First-principles data

With RPBE//rev-vdW-DF2, we obtain for the surface reaction Hf(NH2)Br4_ads → HfBr4_ads + NH2_ads at the Hf/N-terminated (100) surface of HfN (remark: this method puts whole depositions too far uphill) a ΔE_rxn (species adsorbed separately) of 0.31 eV. With r2SCAN+rVV10//rev-vdW-DF2, we obtain for H elimination from cyclo[CH2CH2CH2CH2CH2CH2]* to cyclo[CH2CH2CH2CH2CH2CH]* + H* on C49-TiSi2(021) with Si termination (axes a < c < b) (remark: not checked against measurements) a ΔE_rxn (species adsorbed separately) of -0.60 eV. With r2SCAN+rVV10//rev-vdW-DF2, we obtain for the reaction WO(CH3)Cl3* + H* → WOCl3* + CH4* on the W(110) surface (remark: this method puts whole depositions too far uphill) a ΔE_rxn (species adsorbed separately) of -0.02 eV. With RPBE//rev-vdW-DF2, we obtain for CH2C(O)CHC(O)O* → CH2C(O)CHCO* + O* on Rh(100) (remark: not checked against measurements) a ΔE_rxn (species adsorbed separately) of 0.00 eV. With r2SCAN+rVV10//rev-vdW-DF2, we obtain for the elementary step Al(CH3CH(CH2)CH3)2* + ZrBr4* → Al(CH3CH(CH2)CH3)2Br* + ZrBr3* over the Al-terminated D023 ZrAl3(110) slab (remark: this method puts whole depositions too far uphill) a ΔE_rxn (species adsorbed separately) of 0.52 eV. With r2SCAN on r2SCAN+rVV10 geometries, we obtain for the reaction Al-O + HF → Al-F + H-O of one molecule with one Al-O bond in amorphous phase of LaAlO3 (at one 1.76 Å bond of the attacked AlO4 unit, selected for low transition-state energy, the leaving O bound to 1 Al and 3 La at 84°, 123° and 131° from the bond) (remark: the same calculation in r2SCAN+rVV10 missed its lab check on reaction energies; a learned potential made the glass; other bonds change too; the search is unsure in glasses with a metal; the molecule falls apart with no barrier; the attacked bond doesn't fully break) an overall reaction energy from the free gas molecule and guest-free glass to the product (negative if downhill) of -1.83 eV. With PBE0-D3(BJ) on r2SCAN+rVV10 geometries, we obtain for the reaction Sn-O + H2O → Sn-OH + H-O of one molecule with one Sn-O bond in amorphous phase of SnO2 (local geometry of one bond selected for a low transition state: length 2.05 Å, Sn–O–Sn angles involving it 106° and 126°, 5 O nearest neighbours at the attacked Sn, 3 Sn at the leaving O) (remark: the same calculation in r2SCAN+rVV10 missed its lab check on reaction energies; a learned potential made the glass; other bonds change too; the search is unsure in glasses with a metal; the attacked bond doesn't fully break) an overall reaction energy from the free gas molecule and guest-free glass to the product (negative if downhill) of -0.88 eV. Calculations on the reaction AlH(CH3)2* → Al(CH3)2* + H* on Al/Ni-terminated NiAl(110) precovered with 2.4 acac per nm² (1.64 nm² cell, acac: acetylacetonate) with rev-vdW-DF2 (remark: this method puts whole depositions too far uphill; an adsorbed state may be short-lived; the layer rearranges into a lower form than its reference) yield a ΔE_rxn (species adsorbed separately) of -0.54 eV. Calculations on the decomposition of chemisorbed or physisorbed AlF3 to surface-bound AlF2 and F on Al/Ru-terminated RuAl(110) with rev-vdW-DF2 (remark: this method puts whole depositions too far uphill) yield a ΔE_rxn (species adsorbed separately) of 0.40 eV. With RPBE//r2SCAN+rVV10, we obtain for the etch step F(g) → F (on its neighbour Si), with none of the surface's bonds parted, though Ge-Si is stretched to 3.0 Å (the first reaction of F• near the Si-Si back bond of (*GeF)(*Si)2SiF) on Si0.5Ge0.5(100)-(2×1) with one F per dimer atom (near the site: one Si atom starts bonded to Si at 2.35, Ge at 2.39, Ge at 2.40, Ge at 2.40 Å, 1.22 nm² cell) (remark: not checked against measurements; its electronic state is in doubt; one random arrangement of the alloy) a reaction energy referenced to the separated reactants of -3.45 eV. Calculations on the reaction C2H6* → 2 CH3* on Sc/Si-terminated ScSi(010) (axes c < a < b) with r2SCAN+rVV10//rev-vdW-DF2 (remark: not checked against measurements) yield a ΔE_rxn (species adsorbed separately) of -0.15 eV. With optB88-vdW//rev-vdW-DF2, we obtain for N(CH3)2* dissociation into CH3NCH2* and H* on Si-terminated NbSi2(10-12) with 5.9 preadsorbed N atoms per nm² (supercell area of 1.53 nm²) (remark: not checked against measurements; the surface itself rearranges; the layer rearranges into a lower form than its reference; the layer has a lower arrangement that the search missed) a ΔE_rxn (species adsorbed separately) of 0.06 eV. With r2SCAN+rVV10//rev-vdW-DF2, we obtain for CH3NC(CH3)N* dissociation to CH3CNCH3* and N* on NiSi(010) with mixed Ni/Si termination (indexed with b < a < c) (remark: not checked against measurements) a ΔE_rxn (species adsorbed separately) of -0.55 eV. Calculations on the reaction Ge-Se + H2S → Ge-SH + H-Se of one molecule with one Ge-Se bond in amorphous phase of GeSe2 (attack at the Ge of one GeSe4 unit, 2.39 Å bond taken as typical, leaving Se shared by 2 Ge with a bridging angle of 80°) with r2SCAN on r2SCAN+rVV10 geometries (remark: the same calculation in r2SCAN+rVV10 missed its lab check on reaction energies; a learned potential made the glass) yield an overall reaction energy from the free gas molecule and guest-free glass to the product (negative if downhill) of 0.73 eV. With RPBE//rev-vdW-DF2, we obtain for the reaction CH3CH2OH* → CH3CH2O* + H* on Ru(0001) precovered with 0.6 cymene per nm² (1.59 nm² cell, cymene: p-cymene) (remark: not checked against measurements) a ΔE_rxn (species adsorbed separately) of -0.46 eV. Calculations on CH2CHCH2(ads) → CH2CHCH(ads) + H(ads) on Ni-terminated δ-Ni2Si(100) (axes b < a < c), Si-precovered at 11.5 nm⁻² (supercell area of 1.05 nm²) with r2SCAN+rVV10//rev-vdW-DF2 (remark: not checked against measurements; the surface itself rearranges; the layer rearranges into a higher form than its reference, and a lower one may exist) yield a ΔE_rxn (species adsorbed separately) of 0.22 eV. With RPBE//r2SCAN+rVV10, we obtain for the reaction O-H* + O-GeI3* → (O)2GeI2* + HI (later ligand exchange; following O-H* + GeI4 → O-GeI3* + HI; the grafted Ge is bonded to one O of the surface) on amorphous SiO2 surface bearing 4.1 OH groups per nm² (1.45 nm² supercell) (remark: not checked against measurements; one patch of a glass that a learned potential made) an energy of reaction to the separated products of 0.80 eV, an energy change of reaction up to the adsorbed products of 1.03 eV and an energy cost of desorbing the gaseous product from the surface of -0.23 eV. Calculations on the ligand transfer F* + SiH2Cl2 → Cl* + SiH2FCl, which hands Cl to a top Ga atom (originally bonded to 3 F and 2 O) on fluorinated β-Ga2O3(010), with 11.6 F per nm² (1.37 nm² cell) with rev-vdW-DF2//r2SCAN+rVV10 (remark: not checked against measurements; the ligand ends on another atom; the surface is metastable, as it has a lower form) yield an E_rxn, isolated reactants to isolated products of -0.75 eV and a desorption energy of the gaseous reaction product of 0.01 eV. Calculations on the etch step (*Ge)2GeCl2 → the surface without it + GeCl2(g) (GeCl2 leaving; once the site has reacted with 1 HCl) on Ge(100)-(2×1):H with one H per dimer atom (cell area 1.28 nm²) with rev-vdW-DF2//r2SCAN+rVV10 (remark: r2SCAN+rVV10 missed its lab check on desorption) yield a ΔEr (final state: separated products) of 1.96 eV and an energy required to desorb the volatile reaction product of 0.57 eV. With optB88-vdW//rev-vdW-DF2, we obtain for AlH(CH3)2Cl(ads) → AlH(CH3)2(ads) + Cl(ads) on Al/Cu-terminated θ-CuAl2(101) (remark: this method puts whole depositions too far uphill; a bond is so stretched that an adsorbate may be little more than its pieces) a ΔE_rxn (species adsorbed separately) of 0.02 eV. Calculations on the reaction In-O + CH3OH → In-OCH3 + H-O of one molecule with one In-O bond in amorphous In2O3 (at one 2.05 Å bond picked as typical, with the attacked In bonded to 6 O, and the leaving O to 3 In at angles of 102° and 130° to the bond) with PBE0-D3(BJ) on r2SCAN+rVV10 geometries (remark: the same calculation in r2SCAN+rVV10 missed its lab check on reaction energies; a learned potential made the glass; other bonds change too; the search is unsure in glasses with a metal; the molecule falls apart with no barrier; the attacked bond doesn't fully break; includes a lasting rearrangement of the glass) yield an overall reaction energy from the free gas molecule and guest-free glass to the product (negative if downhill) of 2.97 eV. Calculations on CH2CHN(CH2)CH2* → CH2CHNCH2* + CH2* on Al-terminated Ni2Al3(10-11) with rev-vdW-DF2 (remark: not checked against measurements) yield a ΔE_rxn (species adsorbed separately) of -0.90 eV. With RPBE//rev-vdW-DF2, we obtain for H2(a) → 2 H(a) over Ir(111) predosed with I to 5.8 atoms/nm² (supercell area of 1.03 nm²) (remark: not checked against measurements; an adsorbed state may be short-lived; only a state on top of the layer, and a chemisorbed one may have been missed) a ΔE_rxn (species adsorbed separately) of -0.66 eV. With RPBE//rev-vdW-DF2, we obtain for the reaction CH2C(O)CHC(CH2)O* + O* → CH2C(O)CHC(CH)O* + OH* on the Pt(111) surface (remark: not checked against measurements) a ΔE_rxn (species adsorbed separately) of -0.12 eV.